DFT results

- YOBr [R$\bar{3}$m]: r²SCAN volume per atom 21.6 Å^3/atom
- Si: silicon with 1 C and 1 Si added, in charge state +2, structure 5398b2: our DFT code (PBEsol) E − E$_{initial}$ 0.68 eV
- RbPrS$_2$ [R$\bar{3}$m], P-for-S substitution: the study of a defect (r²SCAN+rVV10, against HSE06's band edges, with one trapped carrier's self-interaction removed) classical capture barrier 0.57 eV, emission peak energy 1.07 eV
- TlSrCl$_3$ [Pnma]: r²SCAN+rVV10 enthalpy of formation -2.23 eV/atom
- heavily phosphorus-doped surface layer (4×10²⁰ cm⁻³, initially 45 nm deep) in silicon with 1×10¹⁸ cm⁻³ background indium after 0.008 s of diffusion at 1200 °C: VASP (LDA) drive-in distance 8.21 nm, resistance per square 109 Ω/sq, junction steepness 1.07 nm/decade, active doping level at the surface 33.3 10¹⁹ cm⁻³
- MgPd$_2$Pb [Fm$\bar{3}$m]: r²SCAN volume per atom 17.8 Å^3/atom
- Li$_5$SiN$_3$ [C222$_1$]: HSE06 calculated E$_g$^dir 4.74 eV
- Ra$_2$Sc$_2$O$_5$ [P4/mmm]: r²SCAN calculated VBM–CBM gap 1.77 eV